{"formula": "CaLa2As2", "sg": "No. 127", "case": "(100) face, 12.0 Å thick film", "xc": "HSE06 hybrid DFT", "work function [eV]": 3.12}
{"formula": "Pd4CuSn", "sg": "No. 12", "case": "(010) face, 8.6 Å thick film", "xc": "AM05", "work function [eV]": 4.29}
{"formula": "BaNiSnGe2", "sg": "No. 107", "case": "(100) face, 4.6 Å thick film", "xc": "DFT (PBEsol)", "work function [eV]": 3.53}
{"formula": "MgLaZnIn", "sg": "F-43m", "case": "(110) surface, 5.1 Å film", "xc": "HSEsol", "work function [eV]": 3.41}
{"formula": "Ca2Mg2Cu", "sg": "No. 166", "case": "(11-20) face, 10.4 Å thick film", "xc": "BLYP", "work function [eV]": 2.89}
{"formula": "Ir2AuZn3", "sg": "No. 123", "case": "(101) face, 11.6 Å thick film", "xc": "HSE06 hybrid DFT", "work function [eV]": 4.25}
{"formula": "Ti4Nb4Ir", "sg": "I4/mmm", "case": "(110) surface, 13.6 Å film", "xc": "r2SCAN meta-GGA", "work function [eV]": 4.77}
{"formula": "NbCoSi", "sg": "No. 129", "case": "(001) face, 12.3 Å thick film", "xc": "r2SCAN meta-GGA", "work function [eV]": 3.29}